Al3N2P [Cm], neutral P vacancy (site 2 of 2), 36-atom cell | revPBE0 | calculated largest eigenvalue gap in the neighborhood of the Fermi level 1.589 eV | calculated occupied-unoccupied gap 1.589 eV | total magnetization of the cell 1 Bohr magnetons | highest spin moment of any atom 0.085 Bohr magnetons
(110) intermetallic Sc$_{5}$PtNi$_{4}$ surface [P4/mmm], film 8.9 angstroms in thickness | WC | WF 3.05 eV
Cd$_{2}$Zn$_{4}$STe$_{2}$Se$_{3}$ [Cm] | GGA-PBEsol | calculated band gap 0.79 eV
intermetallic SrPtZn [P6$_{3}$/mmc] | vdW-DF2 (remark: doubtful) | density of states within about 0.4 eV of the Fermi energy 0.346 states/eV per atom
beryllium mercury telluride BeHg$_{3}$Te$_{4}$ [Amm2] | PET-OMat-S (machine-learned potential) | formation enthalpy -0.16 eV atom⁻¹
Ta$_{3}$AlC$_{2}$ MAX phase, Al-site Mg (Mg$_{Al}$), 25% Mg doping | vdW-DF2 | density of states within about 0.4 eV of the Fermi energy 0.300 states/eV per atom
radium palladium oxide Ra$_{2}$PdO$_{3}$ [Immm] | r²SCAN | average volume per atom 18.9 Å³/atom
yttrium manganese iridium silicide Y$_{2}$MnIr$_{4}$Si$_{3}$ [P$\bar{4}$m2], Y-site La (La$_{Y}$), 1 out of 8 | HSE (remark: not the ground state; doubtful: the cell isn't fully relaxed) | density of states within about 0.4 eV of the Fermi energy 0.378 states/eV per atom | spin polarization ratio near the Fermi energy -2.09 % | total magnetization of the cell 15.76 Bohr magnetons | highest spin moment of any atom 4.078 Bohr magnetons
(110) intermetallic Co$_{3}$Pt$_{4}$Cu surface [P4/mmm], film 3.8 angstroms in thickness | r²SCAN | net spin moment 1.05 μB/atom
intermetallic Y$_{3}$Au$_{2}$Al$_{7}$ [R$\bar{3}$m], Au-site Li (Li$_{Au}$), 16.7% Li doping | HSE | density of states within about 0.4 eV of the Fermi energy 0.279 states/eV per atom
scandium bismuth selenide Sc$_{2}$BiSe [R$\bar{3}$m], (10$\bar{1}$0) surface, film 6.9 angstroms in thickness | HSE | density of states within about 0.2 eV of the Fermi energy 0.531 states/eV per atom
Ga10Al6PSe13S2 [Pm], close pair | PET-OMat-S+D3(BJ) (machine-learned potential) | E$_{int}$ of the pair (< 0 for attraction) 0.161 eV
intermetallic Zr$_{3}$Pd$_{2}$Zn$_{7}$ [C2/m], neutral Pd monovacancy (V$_{Pd}$), relative to the pure elements, supercell of 36 atoms | GGA-PBEsol | E$_{form}$ 1.91 eV
francium tin bromide FrSnBr$_{3}$ [Pm$\bar{3}$m], Sn-site Al (Al$_{Sn}$), 25% Al doping | r2SCAN+D3(BJ) (remark: doubtful) | total magnetization of the cell 0.407 Bohr magnetons | highest spin moment of any atom 0.128 Bohr magnetons
NaCoNi2O6 [C2/m] | r2SCAN+rVV10 | calculated direct gap E$_{g}$,dir 1.280 eV
Ta5Mo2 [C2/m], (001) surface, 14.3 Å film | HSE | density of states within about 0.2 eV of the Fermi energy 0.638 states/eV per atom
(10$\bar{1}$0) intermetallic ScPt$_{3}$Al$_{2}$ surface [P6$_{3}$/mmc], film 3.7 angstroms in thickness | HSE12s | WF 4.46 eV
iron aluminum germanide Fe$_{2}$AlGe [Pm$\bar{3}$m], Ge-site Pb (Pb$_{Ge}$) (site 1 of 2), 1 out of 8 | OFR2 | density of states within about 0.4 eV of the Fermi energy 0.850 states/eV per atom | spin polarization ratio near the Fermi energy -23.18 % | total magnetization of the cell 2.458 Bohr magnetons | highest spin moment of any atom 0.406 Bohr magnetons
intermetallic Mg$_{2}$Rh$_{3}$In [Cmmm], neutral antisite Mg on the Rh sublattice (Mg$_{Rh}$) (next to 4 In and 4 Mg), relative to the pure elements, supercell of 54 atoms | HSE (remark: doubtful: it includes the strain energy of another functional's geometry) | E$_{form}$ 0.57 eV
intermetallic W$_{3}$Mo$_{3}$Al$_{2}$ [Pmm2] | SG4 | density of states within about 0.4 eV of the Fermi energy 0.419 states/eV per atom
intermetallic Au$_{2}$Cu$_{2}$Sn [P4/mbm], neutral Sn monovacancy (V$_{Sn}$), relative to the pure elements, supercell of 30 atoms | r²SCAN (remark: doubtful) | E$_{form}$ 0.78 eV
intermetallic RuPt$_{8}$ [I4/mmm] | HISS | density of states within about 0.2 eV of the Fermi energy 0.975 states/eV per atom
NaLiZnO2 [C2/m], (100) surface, 5.3 Å film | r2SCAN+D3(BJ) | ionisation energy 3.92 eV
titanium aluminum carbide Ti$_{5}$Al$_{2}$C$_{3}$ [R$\bar{3}$m], Al-site Mg (Mg$_{Al}$), 1 out of 8 | r²SCAN | unit-cell edge length a 3.068 Å | c-axis lattice parameter 48.91 Å | average bond length at the dopant site (12 nearest neighbors) 3.015 Å | ΔV$_{atom}$/V$_{atom}$ 1.028 %
Ba$_{2}$CdSe$_{2}$F$_{2}$ [P$\bar{4}$m2], neutral Ba monovacancy (V$_{Ba}$), supercell of 28 atoms | DD-r2SCANH (remark: doubtful) | calculated largest eigenvalue gap in the neighborhood of the Fermi level 3.003 eV | total magnetization of the cell 0.000 Bohr magnetons | highest spin moment of any atom 0.219 Bohr magnetons
PdNiAu2Sn4 [P2/m] | AM05 | density of states within about 0.4 eV of the Fermi energy 0.422 states/eV per atom
Al2BAs3, (010) film, about 11 Å thick (on the ordered crystal's own axes) | GGA-PBEsol | calculated direct gap E$_{g}$,dir 0.736 eV
In$_{2}$SiS$_{2}$Se [P$\bar{1}$], freestanding sheet, layer count 2 | HISS | electron affinity 2.83 eV
Sn$_{2}$SSe [R3m], neutral S monovacancy (V$_{S}$), relative to the pure elements, supercell of 28 atoms | PET-MAD-S 1.6 (machine-learned potential) (remark: doubtful: it includes the strain energy of another functional's geometry) | E$_{form}$ 2.47 eV
Ba2LiCuAs2 [Amm2] | HSE | unit-cell edge length a 9.812 Å | b lattice parameter 4.875 Å | c-axis lattice parameter 15.29 Å | ρ 4.495 g cm⁻³ | avg. NN distance r$_{NN}$ 2.661 Å | average distance from Li to its 4 nearest neighbors 2.437 Å
NbWB [Cmcm] | PET-OMAD-S (machine-learned potential) | G$_{VRH}$ 140.9 GPa | Young's modulus E in the Hill approximation 357.1 GPa | ν$_{VRH}$ 0.268 | polycrystalline longitudinal sound velocity 5.955 km s⁻¹ | transverse acoustic velocity v$_{T}$ in polycrystalline form 3.355 km s⁻¹ | elastic-constant Debye temperature T$_{D}$ 476.0 K
lutetium copper oxide LuCuO$_{2}$ [P6$_{3}$/mmc], Lu-site Sr (Sr$_{Lu}$), 1 out of 8 | r2SCAN+D3(BJ)-ATM | ΔE$_{sub}$ 3.47 eV